DFT results

formula  space group  case  observed  theory  remark  result
BaCa2Sb2  P-3m1  -  -  LDA  without LO-TO splitting  highest Γ-point phonon frequency 188 cm-1
PbSn4Se5  I4/mmm  +2.25% uniaxial strain along [100]  -  HSE06  -  calculated E<sub>g</sub> 0.00 eV
LaMn<sub>2</sub>Ge<sub>2</sub>  No. 139  ferromagnetic (110) planes stacked antiferromagnetically  LaMn2Ge2 (I4/mmm): saturation moment per atom 0.62 μB (single crystal, 0 K, magnetization)  PBEsol  -  net spin moment 0.12 μB/atom
Li<sub>3</sub>PS<sub>2</sub>Se<sub>2</sub>  No. 111  Cmm2 ordering, 57% unlike pairs  -  PET-OMAD-S (machine-learned potential)  -  θ<sub>D</sub> from elastic constants 238.5 K
TiCo  R-3m  -  -  LDA  -  DOS within ~0.2 eV of E<sub>F</sub> 1.015 states/eV per atom; average Fermi velocity 3.788 10⁵ m/s
ordered Sr<sub>0.5</sub>Ca<sub>0.5</sub>ZrO<sub>3</sub>  No. 123  -  -  PW91  -  cell volume per atom 14.3 Å³ per atom
LiSi  No. 71  -  -  SCAN  -  calculated E<sub>g</sub> 0.00 eV
ordered Ta<sub>0.5</sub>Nb<sub>0.5</sub>P  No. 44  -  -  SevenNet-l3i5+D3(BJ) (machine-learned potential)  without LO-TO splitting  highest Γ-point phonon frequency 342 cm-1